First-principles data

Task: estimate the HSE06 + spin-orbit coupling result for ScInSe$_3$ [Cmc2$_1$, no. 36].
Answer: S (undoped, τ ∝ 1/DOS, 600 K) 129 μV K⁻¹

Q: What does r2SCAN+U give for Na$_3$Ni(CO$_3$)(PO$_4$) (sodium nickel carbonophosphate) [P2$_1$/m, no. 11] (T/K = 300)?
A: The median mean free path of heat-carrying phonons is 13 nm and the median lifetime of heat-carrying phonons is 3.7 ps.

Q: What does HSE06 + spin-orbit coupling give for hole carriers in CuInSe$_2$ (copper indium diselenide) [P$\bar{4}$m2, no. 115]?
A: The thermoelectric power (TEP) at room temperature with doping of 1e+18 per cubic centimetre is 490 μV K⁻¹, the thermoelectric power (TEP) at room temperature with doping of 1e+19 per cubic centimetre is 296 μV K⁻¹, the thermoelectric power (TEP) at room temperature with doping of 1e+20 per cubic centimetre is 128 μV K⁻¹ and the thermoelectric power (TEP) at room temperature with doping of 1e+21 per cubic centimetre is 54 μV K⁻¹.

Q: What does DFT-r2SCAN give for Ag$_2$As$_2$O$_7$ [Fd$\bar{3}$m, no. 227]?
A: The Ag RMS displacement per axis at 298 K is 0.073 angstrom, the As RMS displacement per axis at 298 K is 0.053 angstrom and the O RMS displacement per axis at 298 K is 0.079 angstrom.

Q: What does DFT-HSE06 give for Rb3Ag2CuCl8 [C2/m]?
A: The calculated E$_g$ (direct) is 1.12 eV and the calculated E$_{gap}$ with SO coupling is 1.06 eV.

Q: What does DFT-r2SCAN give for Sc$_8$MnAl$_2$ [Immm, no. 71]?
A: The paramagnetic Curie temperature θ$_p$ is 177 K.

Q: What does DFT-r2SCAN give for TlPdTc2O8 [P-1]?
A: The magnitude of the Pd spin magnetic moment with spin-orbit coupling is 0.41 μB.

Q: What does r2SCAN + spin-orbit coupling give for V$_2$CoNi$_5$ [Pbam, no. 55]?
A: The m$_{orb}$(Co) for M ∥ a is 0.046 μB and the orbital magnetic moment of cobalt with spins along the b axis is 0.047 μB.

Q: What does r2SCAN+rVV10 give for PdPtTe$_4$ [P2/m, no. 10]?
A: The palladium electric field gradient (EFG) asymmetry parameter is 0.17, the EFG V$_{zz}$ (Pt) is 6.87 ×10²¹ V/m² and the platinum electric field gradient (EFG) asymmetry parameter is 0.00.

Task: estimate the r2SCAN + spin-orbit coupling result for Zr$_5$TaFe$_4$ [P4/mmm, no. 123].
Answer: magnetocrystalline anisotropy constant 0.84 MJ/m³ and E$_{MCA}$ 0.22 meV per magnetic atom

Q: What does DFT-r2SCAN give for Sr$_2$AuZn$_7$ [P$\bar{4}$m2, no. 115]?
A: The absolute value of the nuclear quadrupole coupling constant of gold is 143 MHz and the frequency of the uppermost Au NQR line is 71.3 MHz.

Task: estimate the DFT-r2SCAN result for LiAcMgPt$_2$ [I$\bar{4}$m2, no. 119].
Answer: EFG V$_{zz}$ (Pt) -26.6 ×10²¹ V/m² and platinum electric field gradient (EFG) asymmetry parameter 0.42

Task: estimate the DFT-r2SCAN result for double perovskite strontium aluminum niobate (T/K = 600).
Answer: phonon frequency below which 50% of the heat is carried for a grain size of 100 nm 171 cm⁻¹ and phonon frequency below which 90% of the heat is carried for a grain size of 100 nm 405 cm⁻¹

Q: What does r2SCAN+U give for NbV3O8 [Cm]?
A: The rms displacement of O along the a axis at 298 K is 0.081 angstrom, the root mean square displacement (RMSD) of O along the crystallographic b axis at 298 K is 0.087 angstrom and the 298 K rms displacement ⟨u_c²⟩^(1/2) of oxygen atoms is 0.084 angstrom.

Task: estimate the HSE06 + spin-orbit coupling result for hole carriers in CsNa$_3$P$_4$O$_{12}$·4H$_2$O [Imm2, no. 44] (remark: The holes are so heavy that they may hop rather than move in bands, which the calculation assumes).
Answer: (PF/τ)_max (300 K) 4.0 ×10¹⁰ W/(m K² s), (PF/τ)_max (600 K) 3.6 ×10¹⁰ W/(m K² s) and (PF/τ)_max (900 K) 3.6 ×10¹⁰ W/(m K² s)

Task: estimate the r2SCAN+rVV10 with HSE06 band edges result for Pm-3m CsPbBr3(100) on I4/mmm Cs2HgO2(001) (remark: this method missed its lab check).
Answer: conduction band offset (CsPbBr$_3$ relative to Cs$_2$HgO$_2$) -0.95 eV

Task: estimate the r2SCAN + spin-orbit coupling result for NiRhPdPt [I-4m2].
Answer: magnetocrystalline anisotropy constant 2.04 MJ/m³, E$_{MCA}$ 0.35 meV per magnetic atom, magnetic anisotropy field H$_K$ 8.6 T, magnetic hardness parameter κ 2.67 and theoretical maximum energy product 72 kJ/m³

Q: What does r2SCAN with HSE06 band edges give for Ta on the Al site in corundum (alumina) (at the allowed chemical potentials that minimize its formation energy)?
A: The formation energy ΔE$_f$ with the Fermi level at the center of the bandgap is 1.89 eV.

Task: estimate the DFT-r2SCAN result for Ir-193 Mossbauer data on Ni$_2$Rh$_2$IrPt$_2$ [C2/m, no. 12].
Answer: QS(Ir) -0.52 mm/s, EFG V$_{zz}$ (Ir) -3.05 ×10²¹ V/m² and iridium electric field gradient (EFG) asymmetry parameter 0.84

Task: estimate the HSE06 + spin-orbit coupling result for free carriers (electrons) in CsSCN (cesium thiocyanate) [Pnma, no. 62].
Answer: thermoelectric power (TEP) at 900 K with doping of 1e+18 per cubic centimetre -745 μV K⁻¹, thermoelectric power (TEP) at 900 K with doping of 1e+19 per cubic centimetre -547 μV K⁻¹, thermoelectric power (TEP) at 900 K with doping of 1e+20 per cubic centimetre -350 μV K⁻¹ and thermoelectric power (TEP) at 900 K with doping of 1e+21 per cubic centimetre -162 μV K⁻¹

Q: What does r2SCAN + spin-orbit coupling give for Ni$_2$RuPt$_3$ [Cmmm, no. 65]?
A: The magnetocrystalline anisotropy constant is 7.48 MJ/m³, the E$_{MCA}$ is 1.3 meV per magnetic atom, the magnetic anisotropy field H$_K$ is 40 T, the magnetic hardness parameter κ is 6.56 and the theoretical maximum energy product is 43 kJ/m³.

Q: What does r2SCAN+rVV10 give for Cs$_2$RbHg$_2$Br$_7$ [I4/mmm, no. 139]?
A: The EFG V$_{zz}$ (Hg) is -5.32 ×10²¹ V/m², the mercury electric field gradient (EFG) asymmetry parameter is 0.00, the absolute value of the nuclear quadrupole coupling constant of mercury is 49.8 MHz and the frequency of the uppermost Hg NQR line is 24.9 MHz.

Task: estimate the DFT-r2SCAN result for tetragonal CePd₂Ge₂ [I4/mmm, tetragonal].
Answer: entropy of lattice vibrations at 50 K 30.0 J/(mol K), entropy of lattice vibrations at 100 K 81.5 J/(mol K), entropy of lattice vibrations at 200 K 155.0 J/(mol K), entropy of lattice vibrations at 298 K 202.0 J/(mol K), entropy of lattice vibrations at 600 K 287.5 J/(mol K) and entropy of lattice vibrations at 1000 K 351.0 J/(mol K)

Task: estimate the r2SCAN + spin-orbit coupling result for FeAl$_3$ (iron trialuminide) [Cmcm, no. 63].
Answer: magnetocrystalline anisotropy constant 0.12 MJ/m³ and E$_{MCA}$ 0.041 meV per magnetic atom